InGaZnO$_4$ in the amorphous phase, O atom (bonded to 2 In, 1 Ga and 1 Zn; 3.83 Å from the defect) at interstitial H (charge -1; as a hydroxyl; nearest metals Zn at 2.3 Å, Ga at 2.3 Å, Ga at 2.5 Å, Ga at 2.6 Å and Zn at 2.9 Å) / r2SCAN (remark: such values missed their lab check; a learned potential made the glass; it may ionize in a larger cell; metals trap two of the electrons, and in HSE06 such forms are almost never as stable as charge +1; the sign means little, as η is near 1) / C_Q (e²qQ/h) of ¹⁷O: 1.99 MHz / asymmetry η$_Q$ of the quadrupole coupling tensor: 0.93
amorphous indium gallium zinc oxide with an atomic ratio of In:Ga:Zn = 1:1:2, O atom (bonded to 1 Ga and 3 Zn at 1.82 to 2.22 Å), quenched structure 4, no defects / r2SCAN (remark: such values missed their lab check; a learned potential made the glass) / C_Q (e²qQ/h) of ¹⁷O: -2.62 MHz / asymmetry η$_Q$ of the quadrupole coupling tensor: 0.39